Calculated properties

[scalar-relativistic Hartree-Fock] pair of neutral Sc and Te atoms in vacuum, lowest electronic state found, relative to the separated-atom limit (remark: not checked against measurements): interaction energy (1.2 Å apart) = 86.08 eV, interaction energy (1.3 Å apart) = 59.36 eV, interaction energy (1.4 Å apart) = 41.36 eV, interaction energy (1.5 Å apart) = 28.87 eV, interaction energy (1.6 Å apart) = 19.86 eV, interaction energy (1.8 Å apart) = 8.585 eV
[scalar-relativistic r2SCAN] pair of neutral Mn and Pt atoms in vacuum, positive sign corresponds to δ+ on Pt, lowest electronic state obtained: dipole moment (1.3 Å apart) = 0.81 D, dipole moment (1.4 Å apart) = 0.47 D, dipole moment (1.5 Å apart) = -0.18 D, dipole moment (1.6 Å apart) = -0.73 D, dipole moment (1.8 Å apart) = -1.87 D, dipole moment (2 Å apart) = -2.83 D
[DD-r2SCAN] zinc-blende SiGe, vacant Si site complexed with substitutional B on the Ge site, chemically ordered alloy, total spin moment of 1 μ_B in the 0 charge state and 2 μ_B in the -1 charge state (remark: the spin is unsure; such values missed their lab check): vertical emission energy if radiative (electron capture at charge 0) = 0.59 eV, vertical photoionization energy (electron release from charge -1) = 0.82 eV, vertical emission energy if radiative (hole capture at charge -1) = 0.28 eV, vertical photoionization energy (hole release from charge 0) = 0.51 eV
[rev-vdW-DF2] a-SiO2 with 4.1 surface OH sites per nm², band of the rock of CH3 bonded to Si (mixed with the motion of the slab's own bonds; antisymmetric Si-C stretch of CH3 bonded to Si; the 3rd highest in wavenumber of 3 such; one mode per cell) at the reacting site after the step O-H* + O-SiMe2(NMe2)* → (O)2SiMe2* + HNMe2 (earlier: SiMe2(NMe2)2 binds at O-H and loses NMe2 as HNMe2), cell area 1.5 nm² (remark: such values missed their lab check in r2SCAN+rVV10; one small patch, and a learned potential made the glass; the product may have lower forms; less sure, as it couples to atoms that were held): harmonic wavenumber = 676 cm-1
[DFT-PBEsol] asymmetric Σ11 (441)/(-2-25) [1-10] tilt grain boundary in face-centered cubic gold (remark: the same calculation in r2SCAN missed its lab check; a lower structure may exist; may depend on the cell's size): grain boundary energy = 0.422 J/m²
[r2SCAN on r2SCAN+rVV10 geometries] amorphous porous organosilicate (SiCOH) with a 2:3 molar ratio of methyl groups to silicon (Si27C18O45H54 structural model), one H2O molecule, energetically preferred site in one glass model, centered 2.77 Å from the nearest atom of the unperturbed network, closest approach H–O at 2.15 Å (remark: not checked against measurements; the glass is a bond-switching model): solution energy (from the free gas, negative if bound) = -0.33 eV
[HSE06+rVV10 on r2SCAN+rVV10 geometries] single Ti atom on freestanding 1H-WSe2 monolayer with two adjacent Se vacancies in the top Se layer (remark: the same calculation in r2SCAN+rVV10 missed its lab check; the top is a crossing of two electronic states): energy relative to the free atom (at the transition state for passing through) = -1.31 eV, energy relative to an adatom on the pristine sheet (at the transition state for passing through) = 0.05 eV
[DD-r2SCAN] rhombohedral LaAlO3 (R-3c), F on O's site next to interstitial H, in its lowest form at each charge (remark: rough, as the host's stress is far from linear; the pair may not be bound; not checked against measurements): lowest principal value of the elastic dipole (positive if it expands the crystal) (charge +2, Fermi level at the valence band top) = 2.4 eV, middle principal value of the elastic dipole (positive if it expands the crystal) (charge +2, Fermi level at the valence band top) = 3.8 eV, highest principal value of the elastic dipole (positive if it expands the crystal) (charge +2, Fermi level at the valence band top) = 13.4 eV
[hybrid DFT (HSE06)] a Ge dangling bond (backed by two Ge and one O) with P in place of the Ge near the interface of Al2O3 on Ge(001), 0.2 Å into the Ge from interface 2, the lower (001) face of Ge against Al2O3 (remark: one site in one model; not checked against measurements): passivation reaction energy (negative if exothermic) exchanging atoms with black P and Ge (Fermi level at mid-gap of Ge) = -0.38 eV
[RPBE] molybdenum disilicide (I4/mmm), C11b, shear along [1-11] on (110) superimposed on a constant 8 GPa hydrostatic pressure, remaining stresses relaxed, stress and strain zeroed at the hydrostatic state: true shear stress (at 1.4% shear strain) = 2.66 GPa, true shear stress (at 3.5% shear strain) = 6.61 GPa, true shear stress (at 7% shear strain) = 12.9 GPa, true shear stress (at 10.5% shear strain) = 18.5 GPa, true shear stress (at 14% shear strain) = 23.1 GPa, true shear stress (at 17.5% shear strain) = 26.7 GPa
[PBEsol on rescaled r2SCAN geometries] TaP (I41md), free-standing 2.28 nm thick (001) film, 16 atomic layers, unlike faces with the top one Ta-terminated (remark: not checked against measurements): excess energy over the bulk crystal (0 K) = 0.234 eV/atom, excess energy per nominal surface area (0 K) = 2.75 J/m²
[optB88-vdW//rev-vdW-DF2] the reaction CH2CHCH* → CHCHCH* + H* on Mo(110) (remark: the same calculation in rev-vdW-DF2 missed its lab check): activation barrier from the adsorbed reactant = 0.41 eV
[PBE0-D3(BJ)//ωB97X-D3(BJ)] the product complex of the gas-phase ligand exchange MoF6 + AlCl3 → MoClF5 + AlCl2F, singlet (remark: not checked against measurements): enthalpy at 298 K relative to the separated reactants = -59.7 kJ/mol
[ωB97M-V/C-PCM//B3LYP-D4] cleavage of the Si–O bond in the borosilicate glass model cluster Si(OH)3–OB(OH)2 by aqueous F⁻, associative pathway, 3 additional explicit waters, etchant concentration 1 mol/L (remark: this method missed its lab check): Gibbs energy barrier at 25 °C (largest rise from the reactants or any minimum reached first) = 41.2 kJ/mol, log10 of the Eyring rate per bond in s⁻¹ (25 °C, 1 mol/L of etchant) = 5.6
[LAK ΔSCF on r2SCAN geometries] In2O3 in the amorphous phase, O atom (neighbours In at 2.06 Å (which has 5 O), In at 2.17 Å (5 O), In at 2.23 Å (5 O), In at 2.45 Å (6 O)), sample 2, generated by quenching, no defect introduced (remark: not checked against measurements; a learned potential made the glass): core-level O 1s binding-energy shift (relative to its element's mean in the defect-free film) = 0.21 eV
[RPBE] aluminum substituted on the Cu sublattice at the symmetric (101)[010] tilt grain boundary in θ-CuAl2, 1.08 solutes per nm² of boundary (remark: not checked against measurements; a lower structure of the clean boundary exists; the solute's site lies off the boundary plane): segregation energy from the same sort of site in bulk CuAl2 (negative if bound) (most stable site) = -0.01 eV